When an O atom (bonded to 2 In and 2 Zn; 3.39 Å from the defect) at an O vacancy (charge 0; the missing O was bonded to 3 In; nearest metals In at 1.8 Å, In at 1.9 Å, In at 2.3 Å, Ga at 3.2 Å and Zn at 3.6 Å) in low-density amorphous InGaZnO$_4$ (4.75 g/cm³) is calculated with HSE06 on r²SCAN geometries (remark: such values missed their lab check; a learned potential made the glass), the oxygen-17 quadrupolar coupling C_Q is -2.81 MHz.

When the gas-phase reaction HfCpCl3 + Si(OH)(CH3)(OSiH3)2 → Hf(OSi(CH3)(OSiH3)2)CpCl2 + HCl (second reactant: a molecular model of a silanol beside a methyl; surface modeled: a low-k organosilicate) is calculated with ωB97X-D3(BJ), the reacting Hf-Cl bond length in reactant 1 is 2.35 Å, the Mayer bond order of the reacting Hf-Cl bond in the first reactant is 1.10, the q$_{Hirshfeld}$(Hf) in the first reactant is 0.56 e, the length of the hydrogen–oxygen bond that reacts in the second reactant is 0.96 Å and the MBO of the reacting H–O bond in reactant 2 is 0.93.

When an extra In atom in amorphous sp²-bonded BN (charge +2, Fermi level at mid-gap, mean over cells' lowest sites) is calculated with PBEsol on r²SCAN geometries (remark: not checked against measurements; the glass is a bond-switching model; the glass settled further in some cells; charge or spin leaves the guest in some cells), the incorporation energy with respect to bulk In is 2.00 eV and the E$_{sol}$ (ref. free In atom) is -0.72 eV.

We ran ωB97M-V//PBE0-D3(BJ) on the gas-phase reaction ZrCl3I → ZrCl2I + Cl (remark: not checked against measurements) and found that its bond dissociation enthalpy at 298 K is 470.8 kJ/mol, its ΔG$_{rxn}$ at 298 K and 1 bar is 428 kJ/mol, its ΔG$_{rxn}$ at 500 K and 1 bar is 399 kJ/mol and its ΔG$_{rxn}$ at 700 K and 1 bar is 370 kJ/mol.

When the entrance complex for the RhCl₂ + CH₃Cl abstraction channel of the gas-phase RhCl₃ + CH₃ reaction (S = 1/2) is calculated with PW6B95-D3(BJ)//ωB97X-D3(BJ) (remark: not checked against measurements; a ground state's spin is unsure), the enthalpy minus the summed enthalpies of the isolated reactants, all at 298 K is -213.9 kJ/mol.

When an isolated pair of neutral B and La atoms (lowest electronic state found, positive if the La end is positive) is calculated with scalar-relativistic r²SCAN, the dipole moment at R = 1.6 Å is 6.46 D, the dipole moment at R = 1.8 Å is 6.65 D and the dipole moment at R = 2 Å is 6.17 D.

We ran LAK with a full core hole on r²SCAN geometries on the O atom (of those within 4 Å) whose 1s level changes most at an O vacancy (charge +2) in amorphous In2O3 (remark: such values missed their lab check; a learned potential made the glass; some sites aren't minima in HSE06; some sites include a lasting rearrangement of the glass) and found that its 16-site average of the O K-shell photoabsorption threshold E$_{th}$ (0.25 Mb crossing, 1 eV smearing, calibrated to the experimental ZnO peak position) is 531.14 eV, its min E$_{onset}$ of the O K edge (16 sites, σ$_{abs}$ = 0.25 Mb, broadening 1 eV, aligned to exp. ZnO peak) is 530.49 eV, its 16-site maximum of the O K-shell photoabsorption threshold E$_{th}$ (0.25 Mb crossing, 1 eV smearing, calibrated to the experimental ZnO peak position) is 532.00 eV, its standard deviation (1σ) of the O K-edge absorption onset over 16 sites is 0.38 eV, its 9-site average of the K-shell photoabsorption threshold E$_{th}$ of O in 3-fold In coordination (0.25 Mb crossing, 1 eV smearing, calibrated to the experimental ZnO peak position) is 530.99 eV and its 7-site average of the K-shell photoabsorption threshold E$_{th}$ of O in 4-fold In coordination (0.25 Mb crossing, 1 eV smearing, calibrated to the experimental ZnO peak position) is 531.33 eV.

When D019 Al3Y(0001) with one adsorbed F atom per cell (137 Å² surface cell) is calculated with DFT (r2SCAN), the d(Al–F), mean over bonds between added atoms and substrate is 1.80 Å and the d(Y–F), mean over bonds between added atoms and substrate is 2.26 Å.

When TaF5 adsorbed on bare NiSi(010), in the setting Pnma, whose b is the shortest axis (coverage 0.89 per nm², intact) is calculated with vdW-DF2 (remark: partly dissociated, with a bond stretched by over 18%; the thin slab distorts; at best metastable, as a reacted form is lower in r2SCAN+rVV10), the shortest Ta-Ni bond length between adsorbate and surface is 2.71 Å.

We ran transition-state theory on optB88-vdW//r²SCAN+rVV10 on RuO4 adsorbed on a full inhibitor layer of butanal (bound by butanal → C4H8O*; 0.9 per nm²) on amorphous Si$_3$N$_4$ with surface densities of 4.3 NH$_2$ and 4.3 NH per nm² (1.16 nm² cell) (remark: not checked against measurements; one patch of a glass that a learned potential made; the slab has a lower form; with estimated vibrations) and found that its Arrhenius activation energy of molecular desorption at 250 °C is 0.71 eV, its lg(k$_{des}$/s⁻¹), molecular desorption, T = 150 °C is 6.9, its lg(k$_{des}$/s⁻¹), molecular desorption, T = 250 °C is 8.5 and its lg(k$_{des}$/s⁻¹), molecular desorption, T = 350 °C is 9.6.

We ran r²SCAN-D4/SMD//B3LYP-D4 on the aqueous cleavage of the Si-O bond of SiF2-O in the ring SiF2O(SiH2O)3 (a cluster model of SiO2) by acid hydrolysis with H3O⁺ (3 further explicit waters, etchant at 1 mol/L, associative path) (remark: this method missed its lab check; probably too high, as the hydronium must stay beside the bond) and found that its relative free energy ΔG of the adduct INT3 at 25 °C with the separated reactants as reference is 73.3 kJ/mol and its ΔG of the product complex vs. separated reactants (25 °C) is 49.5 kJ/mol.

When CsCl-type GaIr (space group Pm-3m, cubic) (r2SCAN structure) is calculated with DFT-PBEsol, the ballistic conductance per unit area across the (001) plane is 0.445 ×10¹⁵ S/m², the ballistic conductance per unit area across the (110) plane is 0.419 ×10¹⁵ S/m² and the ballistic conductance per unit area across the (111) plane is 0.422 ×10¹⁵ S/m².